Calculated properties

| crystal | system | functional | remark | log10 of the prefactor in s⁻¹ (including the zero-point term, 900 °C) |
|---|---|---|---|---|
| amorphous SiO2 of low density | reaction Si-O + H2O → Si-OH + H-O of one molecule with one Si-O bond, at one 1.61 Å bond picked as typical, with the attacked Si bonded to 4 O, and the leaving O to 2 Si at an angle of 146° to the bond | transition-state theory on r²SCAN+rVV10 | not checked against measurements; the glass is a bond-switching model; no tunnelling or back reaction | 10.8 |